Simulation summary

Task: estimate the r2SCAN+U result for CsPb2MoF8 [P-1, #2].
Answer: net magnetic moment μ 0.00 μB/atom